DFT results

With LDA, we obtain for the (010) facet of PtAg3 (C2/m, no. 12) (7.1 Å film) a density of states within about 0.2 eV of the Fermi energy of 0.298 states/eV per atom.